- Ca1 N3 Re1 in R3c: r2SCAN net magnetization 0.00 μ_B/atom
- Bi2 Pb3 S9 Sn3 in R3m: r2SCAN+rVV10 net magnetization 0.00 μ_B/atom
- Ta2WBC in Cmcm: r2SCAN net magnetization 0.00 μ_B/atom
- Ga2 Ni1 Zn2 in Pn-3m: r2SCAN net magnetization 0.00 μ_B/atom
- Ca1 In2 P2 in P63/mmc: r2SCAN net magnetization 0.00 μ_B/atom
- Cs1 Mn4 P1 Se3 in Amm2: r2SCAN+rVV10 net magnetization 0.00 μ_B/atom
- Fe1 K1 O2 in Pna21: PBE+U net magnetization 0.00 μ_B/atom
- VMoBr6 in P42/m: r2SCAN+U+rVV10 net magnetization 0.00 μ_B/atom